tetragonal CaIr₄Si₂ (#136) | DFT (PBEsol) | density of electronic states g(E) within roughly 0.4 eV on either side of the Fermi level: 0.656 states/eV per atom | isotropic shear modulus μ (Hill approximation): 87.51 GPa | VRH-averaged elastic modulus E: 231.9 GPa | C11: 297.1 GPa | C12: 199.1 GPa | C13: 154.3 GPa
rhombohedral C₅NbZr₄ (#166) | mBEEF | density of electronic states g(E) within roughly 0.4 eV on either side of the Fermi level: 0.213 states/eV per atom
monoclinic AsSbSe₂Y₄ (#10) | DFT (PBEsol) | density of electronic states g(E) within roughly 0.4 eV on either side of the Fermi level: 0.356 states/eV per atom
tetragonal AgAl₄Ti₅ (#123), neutral vacant Ag site, 40 atoms per supercell | DFT (PBEsol) | density of electronic states g(E) within roughly 0.4 eV on either side of the Fermi level: 0.943 states/eV per atom